compound  symmetry  system  theory  result
SrCa2Te3  Immm  (010) surface, 16.1 Å film  HSE03  electron affinity 2.59 eV
Ba₂CuSi₂O₇  P4̄2₁m, #113  S_O center (site 1 of 3), substitution level 1/28  r2SCAN meta-GGA  mean distance from the doped site to its 2 nearest neighbours 2.145 Å; change in volume per atom 2.514 %